Calculated properties

- Os3Pt deposited on amorphous SiO2: DFT-r2SCAN (remark: a learned potential made the glass) metal gate effective work function 4.74 eV, vacuum work function of the separated metal slab 5.04 eV, unrelaxed W_sep 0.553 J/m2
- Au3V deposited on amorphous ZrO2: DFT-r2SCAN (remark: a learned potential made the glass; this method failed a lab check: effective work function on HfO₂) metal gate effective work function 4.41 eV
- MnTa deposited on amorphous HfO2: DFT-r2SCAN (remark: a learned potential made the glass; this method failed a lab check: effective work function on HfO₂) metal gate effective work function 3.84 eV
- TaY on amorphous Al2O3: DFT-r2SCAN (remark: a learned potential made the glass; this method failed a lab check: effective work function on HfO₂) metal gate effective work function 3.45 eV